An O atom (bonded to 1 In, 1 Ga and 2 Zn at 1.86 to 2.20 Å) in amorphous InGaZnO4 (defect-free, quenched sample 6) was studied in DFT-r2SCAN (remark: such values missed their lab check; a learned potential made the glass), where its nuclear quadrupole coupling constant C_Q of ¹⁷O equals -2.88 MHz and its asymmetry parameter η of the electric field gradient tensor equals 0.80.